Task: estimate the BLYP result for Pt substituting for Ir in IrSn2 (Fm-3m) (25% Pt) (remark: doubtful).
Answer: density of states within about 0.4 eV of the Fermi level 0.375 states/eV per atom

Task: estimate the DFT-PBEsol result for Nb2TiMoS8 (Pm).
Answer: density of states within about 0.4 eV of the Fermi level 0.572 states/eV per atom

Q: What does DFT-PBEsol give for hexagonal Ni6PGa2 (P-62m, hexagonal)?
A: The density of states within about 0.4 eV of the Fermi level is 0.457 states/eV per atom.

Task: estimate the DFT-PBEsol result for MgPtZn (Imma).
Answer: density of states within about 0.4 eV of the Fermi level 0.288 states/eV per atom

Task: estimate the DFT (r2SCAN) result for tetragonal In4CuAu (I422, tetragonal).
Answer: density of states within about 0.4 eV of the Fermi level 0.329 states/eV per atom

Q: What does DFT (r2SCAN) give for a Sb substitutional on Nb (site 3 of 3) in orthorhombic MoNb3N4 (Pmm2, orthorhombic) (x_Sb = 16.7%)?
A: The density of states within about 0.4 eV of the Fermi level is 0.321 states/eV per atom.

Q: What does DFT-PBE give for a P substitutional on S (next to 3 Co and 1 S) in rhombohedral Co3FeS8 (R-3, rhombohedral) (1 out of 16)?
A: The density of states within about 0.4 eV of the Fermi level is 0.435 states/eV per atom, the spin polarisation near the Fermi level is 55.33 %, the net spin moment of the cell is 4.954 μB and the largest spin moment on one atom is 0.829 μB.

Task: estimate the DFT-PBEsol result for an As substitutional on Si in orthorhombic WNbCSi (Pmm2, orthorhombic) (1 out of 8).
Answer: density of states within about 0.4 eV of the Fermi level 0.429 states/eV per atom

Task: estimate the DFT-PBEsol result for orthorhombic In2AuCu (Cmmm, orthorhombic).
Answer: density of states within about 0.4 eV of the Fermi level 0.356 states/eV per atom

Q: What does DFT-PBEsol give for a Ru substitutional on Co (site 2 of 2) in orthorhombic NiCo3Si8 (Cmmm, orthorhombic) (1 out of 6)?
A: The density of states within about 0.4 eV of the Fermi level is 0.286 states/eV per atom.

Task: estimate the vdW-DF-cx result for Sm-type metallic lithium.
Answer: density of states within about 0.4 eV of the Fermi level 0.444 states/eV per atom

Task: estimate the DFT-PBE result for Bi substituting for Si (next to 1 Mo, 2 Nb, 9 Si and 2 Ti) in TiNb2MoSi8 (C222) (6.25% Bi).
Answer: density of states within about 0.4 eV of the Fermi level 0.395 states/eV per atom

Q: What does DFT-PBEsol give for a neutral In vacancy in cubic In2AgNa3 (Fd-3m, cubic) (supercell size: 24 atoms)?
A: The density of states within about 0.4 eV of the Fermi level is 0.387 states/eV per atom.

Task: estimate the optB86b-vdW result for cubic palladium diselenide.
Answer: density of states within about 0.4 eV of the Fermi level 0.560 states/eV per atom

Q: What does rev-vdW-DF2 give for a neutral Re antisite on the Mo site (site 1 of 3) in trigonal ReMo3S7Te (P3m1, trigonal) (supercell size: 36 atoms)?
A: The density of states within about 0.4 eV of the Fermi level is 0.373 states/eV per atom.

Task: estimate the r2SCAN+rVV10 result for a Sc substitutional on Hf (3-fold site) in trigonal Hf2S2SeTe (P3m1, trigonal) (x_Sc = 12.5%) (remark: doubtful: the average over energy may be far from the value at the Fermi level itself, and can even change the other way).
Answer: density of states within about 0.4 eV of the Fermi level 0.102 states/eV per atom

Task: estimate the r2SCAN+rVV10 result for tetragonal Ni2ThP2 (P4/nmm, tetragonal).
Answer: density of states within about 0.4 eV of the Fermi level 0.390 states/eV per atom

Q: What does DFT (r2SCAN) give for a Ni substitutional on Co (site 6 of 7) in trigonal Co7Ir3 (P3m1, trigonal) (x_Ni = 14.3%)?
A: The density of states within about 0.4 eV of the Fermi level is 0.918 states/eV per atom, the spin polarisation near the Fermi level is -37.34 %, the net spin moment of the cell is 12.57 μB and the largest spin moment on one atom is 1.972 μB.

Q: What does DFT (r2SCAN) give for a neutral Se vacancy in hexagonal TiSe (titanium(II) selenide) (P6_3/mmc, hexagonal) (supercell size: 36 atoms)?
A: The density of states within about 0.4 eV of the Fermi level is 0.694 states/eV per atom.

Q: What does vdW-DF2 give for rhombohedral GaAlTi2O6 (R3, rhombohedral)?
A: The density of states within about 0.4 eV of the Fermi level is 0.527 states/eV per atom, the spin polarisation near the Fermi level is 97.05 % and the largest spin moment on one atom is 0.881 μB.

Q: What does DFT-PBEsol give for a Ge substitutional on Al in trigonal AlCuNi (P3m1, trigonal) (x_Ge = 11.1%)?
A: The density of states within about 0.4 eV of the Fermi level is 0.587 states/eV per atom.

Q: What does DFT-PBEsol give for monoclinic SnGe2Si2 (Cm, monoclinic)?
A: The density of states within about 0.4 eV of the Fermi level is 0.110 states/eV per atom.

Task: estimate the rSCAN result for tetragonal TaTiSr2O6 (P4/mmm, tetragonal).
Answer: density of states within about 0.4 eV of the Fermi level 0.220 states/eV per atom

Q: What does DFT-PBEsol give for Zr substituting for Ti in HfTiSi2 (Pmn21) (25% Zr)?
A: The density of states within about 0.4 eV of the Fermi level is 0.335 states/eV per atom.

Task: estimate the DFT (r2SCAN) result for a neutral N interstitial in fluorite-type CoSi2 (Fm-3m) (48-atom cell).
Answer: density of states within about 0.4 eV of the Fermi level 0.251 states/eV per atom

Q: What does DFT (LDA) give for tetragonal SnGe3 (P-4m2, tetragonal)?
A: The density of states within about 0.4 eV of the Fermi level is 0.068 states/eV per atom.

Q: What does r2SCAN+rVV10 give for cubic Hf4CN3 (Pm-3m, cubic)?
A: The density of states within about 0.4 eV of the Fermi level is 0.252 states/eV per atom.

Task: estimate the DFT-PBE result for a Zr substitutional on Lu in B2 AuLu (Pm-3m, cubic) (x_Zr = 6.25%).
Answer: density of states within about 0.4 eV of the Fermi level 0.584 states/eV per atom

Q: What does DFT (r2SCAN) give for monoclinic molybdenum(IV) telluride?
A: The density of states within about 0.4 eV of the Fermi level is 0.321 states/eV per atom.

Q: What does GFN1-xTB (tight binding) give for TiMoS2Se2 (P3m1) (remark: doubtful: it relaxed to a cell whose proportions differ from the given one's by over 8%)?
A: The density of states within about 0.4 eV of the Fermi level is 0.557 states/eV per atom.

Q: What does revPBE give for a Co substitutional on Ru (next to 3 Pt and 9 Ru) in trigonal PtRhRu2 (P3m1, trigonal) (x_Co = 25%)?
A: The density of states within about 0.4 eV of the Fermi level is 1.244 states/eV per atom, the spin polarisation near the Fermi level is -5.40 %, the net spin moment of the cell is 2.064 μB and the largest spin moment on one atom is 1.651 μB.

Task: estimate the DFT-PBE result for tetragonal HgCuBa2S4 (P4/mmm, tetragonal) (remark: doubtful).
Answer: density of states within about 0.4 eV of the Fermi level 0.117 states/eV per atom